Calculated properties

Co4PdPtNi8 (P2/m) was studied in r²SCAN (remark: doubtful: it includes the strain energy of another functional's geometry), where its alloy formation enthalpy from the R-3m parent compounds Co2PdNi4 and Co2PtNi4 equals -1.780 meV per atom.